Calculated properties

With PBE, we obtain for CsMnAs [P4/nmm] a largest atomic magnetic moment of 3.47 μ_B, a magnetization of 0.00 T, an unsigned degree of spin polarisation at EF of 0.0 % and a ferromagnetic stabilization energy relative to the lowest competing magnetic order of -346 meV per magnetic atom.